formula  symmetry  system  functional  remark  calculated E$_{gap}$ [eV]
tetragonal NpPd$_{2}$Ge$_{2}$  I4/mmm  -  HISS  doubtful: it relaxed to a cell whose proportions differ from the given one's by over 8%  0.0
orthorhombic TiTaPt$_{2}$AlCu$_{3}$  Pmm2  -2% biaxial strain in the (001) plane  PBEsol  -  0.0
monoclinic NaCrO$_{2}$  C2/m  -  GW (G₀W₀@r²SCAN)  -  4.5
tetragonal PbZn$_{4}$Te$_{5}$  I4/mmm  -  optPBE-vdW  -  0.0
tetragonal Cu$_{2}$CdHfSe$_{4}$  I$\bar{4}$2m  -1% uniaxial strain along [001]  DD-RSH-CAM  -  2.3
C3H12GaN  R3m  -  HSEsol  -  6.7
rhombohedral AsCl$_{3}$  R$\bar{3}$  at 8 GPa  HSE06+D3  -  4.0
monoclinic SOI$_{2}$  P2$_{1}$/m  on the lattice of SOBr2  r²SCAN+D3(BJ)  -  1.0